Simulation summary

| Crystal | Space group | System | Method | Remark | γ$_{surf}$ [J/m^2] | measured |
|---|---|---|---|---|---|---|
| La2Rh2Ga | Cmce | (110) surface, 10.1 Å film | DFT (r2SCAN) | - | 1.1 | - |
| Sr$_2$HfSnO$_6$ (100) | I4/m | 11.4 Å thick film | DFT (LDA) | doubtful: it includes the strain energy of another functional's geometry | 1.5 | - |
| indium (0001) | P6$_3$/m | 9.8 Å thick film | hybrid DFT (HSE06) | doubtful: it includes the strain energy of another functional's geometry | 0.3 | In (I4/mmm): mean surface energy = 0.63 J/m² (generally measured just below the melting point) |
| Ta$_2$VW$_3$ (110) | P4/mmm | 6.7 Å thick film | DFT (PBEsol) | - | 3.2 | - |
| ZrInSb$_2$ (010) | Amm2 | 4.0 Å thick film | MACE-MPA-0 (machine-learned potential) | - | 0.6 | - |
| LaPdGa (10$\bar{1}$0) | P$\bar{6}$2m | 18.6 Å thick film | optB88-vdW | doubtful: it includes the strain energy of another functional's geometry | 1.2 | - |
| Ti3AsSe3 | P63/m | (0001) surface, 8.8 Å film | r²SCAN+rVV10 | - | 1.1 | - |
| ZrAuGe$_2$ (101) | P4/nmm | 14.4 Å thick film | DFT (PBEsol) | - | 1.4 | - |